Calculated properties

formula, symmetry, method, remark, energy relative to the I-43d phase [meV per atom]
gamma-Si₃N₄, Fd-3m, LDA, doubtful: it includes the strain energy of another functional's geometry, -12.03